Calculated properties

1. PuRuB4 [Cmmm], (021) surface: r2SCAN meta-GGA surface energy per unit area 2.6 J m-2
2. Cu4 Mn1 Te4 [#121]: r2SCAN meta-GGA density 6.48 g/cm³, energy above the convex hull of competing phases 18 meV/atom, cohesive energy of the solid 3.28 eV atom⁻¹, total density of states (TDOS) at E_F 0.47 per eV per atom